Computed values

crystal; method; remark; binding energy of the free neutral atom to the sheet (positive if bound) [eV]
B interstitial within a freestanding 1T-SnS2 monolayer; r2SCAN+rVV10; "depends on the cell's size; a carrier spreads over the cell; not checked against measurements"; 5.16